Compound & Space group & Case & Method & Remark & Result \\
\hline
Y6SbP2Se3 & P-1 & - & DFT (LDA) & - & electronic density of states near the Fermi level (within about 0.4 eV) 0.336 states/eV per atom \\
wolframite-type MgMoO4 & P2/c & - & r2SCAN+rVV10 & doubtful & reciprocal of the direction-averaged inverse hole effective mass 2.809 m_0 \\
CaCoSb₂ & - & (101)-oriented film, thickness ≈ 8 Å, indices referred to the ordered cell, Sn substituted for the outermost Sb & DFT (r2SCAN) & - & electronic density of states near the Fermi level (within about 0.2 eV) 0.488 states/eV per atom \\
La5Ir2O12 & C2/m & Mn substituting for Ir, 1 in 4 & DFT (r2SCAN) & - & a 12.88 Å; lattice parameter b 6.126 Å; cell parameter along the c axis 7.688 Å; average bond length at the dopant site (6 nearest neighbors) 1.918 Å; per-atom volume change ΔV/V0 -0.952 % \\
hexagonal chromium disilicide & - & substitutional Te on the Cr site, dopant: Te, 4.17% & DFT (r2SCAN) & - & a 4.409 Å; cell parameter along the c axis 6.346 Å; average bond length at the dopant site (10 nearest neighbors) 2.651 Å; per-atom volume change ΔV/V0 2.503 % \\
TiTaMo₃ & Fmm2 & (010) facet, 6.8 Å thick layer & r2SCAN+SOC & - & calculated energy gap 0.00 eV \\
Cs₂NaCrF₆ & Fm-3m & neutral Cs vacancy, supercell of 40 atoms & LDA+U & - & net spin magnetisation per cell 11 μB; maximum atom-resolved spin moment 2.347 μB \\
La₃Ag₃In & P-1 & - & DFT (r2SCAN) & - & a 4.613 Å; lattice parameter b 6.105 Å; cell parameter along the c axis 15.30 Å \\
ordered In₀.₄Ga₀.₆As₀.₈Sb₀.₂ & I-4m2 & neutral As self-interstitial, 30-atom host supercell, chemical potentials taken from the elemental phases & hybrid DFT (HSE06) & doubtful: it includes the strain energy of another functional's geometry & ΔEf 2.58 eV \\
La4CoSnBi & P21/m & neutral La vacancy (next to 2 Bi, 1 Co, 4 La and 3 Sn), 28-atom cell, from the pure elements & r2SCAN+rVV10 & - & ΔEf 3.42 eV \\
TaSnSSe₃ & Pm & nanosheet, 1L & PET-OMAD-S (machine-learned potential) & doubtful: it includes the strain energy of another functional's geometry & heat of formation -0.58 eV atom⁻¹ \\
CsPdBr₃ & C2/c & (110) facet, 6.3 Å thick layer & hybrid DFT (HSE06) & - & calculated energy gap 2.44 eV \\
ordered PbSnSe₀.₅Te₁.₅ & C2/m & (010) facet, 11.1 Å thick layer & HISS & doubtful: it includes the strain energy of another functional's geometry & γ_surf 0.36 J/m2 \\
Au₆AgSn & P-6m2 & neutral Ag on the Au site (site 2 of 2), supercell of 24 atoms & DFT (r2SCAN) & - & average outward breathing displacement of the defect's nearest neighbours -0.006 Å; largest displacement magnitude among host-lattice atoms 0.028 Å \\
NbAu2 & P6/mmm & Sn substituting for Au, 1 in 18 & v2-sregTM & - & electronic density of states near the Fermi level (within about 0.4 eV) 0.608 states/eV per atom \\
ScPd₆Sn₂ & P-62m & - & SevenNet-0 (machine-learned potential) & - & wavenumber of the lowest-lying optical phonon at the Brillouin zone centre (negative if imaginary) 17.18 cm^-1 \\
W & Pm-3n & Sc substituting for W (12-fold site), 1 in 32 & DFT (r2SCAN) & - & ΔE_sub 1.58 eV \\
CoSBr & C2/m & nanosheet, thickness of 2 layers & r2SCAN+rVV10 & - & VBM depth below vacuum 5.96 eV \\
Li₂ReI₆ & P-31m & - & DFT (LDA) & not the ground state & maximum atom-resolved spin moment 2.020 μB \\
La4SbN2 & P21/m & neutral La vacancy (16-fold site), 28-atom cell, from the pure elements & TM & doubtful: it includes the strain energy of another functional's geometry & ΔEf 2.54 eV \\
Hf₂Pd₉Bi & P4/mmm & neutral C interstitial, 24-atom host supercell, chemical potentials taken from the elemental phases & DFT-PBEsol & - & ΔEf 2.86 eV \\
La₄PdZn & P4/mcc & (101) facet, 4.7 Å thick layer & DFT-PBEsol & - & work function Φ 2.88 eV \\
KBr₂ & C2/m & (010) facet, 9.8 Å thick layer & DFT (r2SCAN) & - & calculated energy gap 2.32 eV \\
Na₄MgSi₂Se₆ & C2 & substitutional P on the Si site, 1 of 4 replaced & hybrid DFT (HSE06) & doubtful: it includes the strain energy of another functional's geometry & ΔE_sub 2.28 eV \\